Simulation summary

α-quartz SiO2, magnesium-hydrogen pair (Mg_Si–H_i), total magnetic moment 0 μB for q = +1 and 1 μB for q = 0, metastable configuration at q = +1 by DFT (r2SCAN) (remark: it has rearranged away from the named sites; such energies were too low in their lab check) -> vertical emission energy if radiative (electron capture at charge +1) 1.53 eV, vertical photoionization energy (hole release from charge +1) 5.07 eV